Computed values

formula  symmetry  system  method  theoretical gravimetric H<sub>2</sub> release capacity [%]
Ni<sub>9</sub>H  I4/mmm, #139  species: H2, start: crystal  r2SCAN meta-GGA  0.19
AlMgKH<sub>6</sub>  I4/mmm, #139  species: H2, start: crystal  r2SCAN meta-GGA  6.27